HSE06 gives Al-site Ni in corundum (Al2O3) (charge -1, spin 1, about C3 symmetry, nucleus: Al with 6 O at 1.83 to 2.01 Å, 2.76 Å from the atom with the most spin, mean of 3 alike) (remark: the isotropic part lacks core polarization) a ²⁷Al principal hyperfine constant A_ii (smallest in magnitude) of 0.27 MHz, an intermediate-magnitude principal component of A(²⁷Al) of -2.29 MHz and a largest-magnitude principal value of the ²⁷Al hyperfine tensor of -2.37 MHz.